DFT results

At the DFT-LDA level, Mn3ZnTe4 (P-43m) shows a formation energy from the elements of 0.24 eV atom⁻¹.